Simulation summary

| formula | system | method | pre-recoil average Bader net charge of the aluminum atoms bonded to it [e] | pre-recoil average Bader net charge of the oxygen atoms bonded to it [e] |
|---|---|---|---|---|
| initially clean Al(111) with 7.3 O atoms added per nm² | recoil ejection of AlO from the surface, kick along the outward normal to the group AlO as a whole with ligands that it shared with its neighbours, which has 8 Al-Al, 1 Al-O and 2 O-Al bonds to the surface and whose Al lies 0.70 Å below the highest atom, 0.83 nm² cell at 0 K | r²SCAN | 0.59 | -1.74 |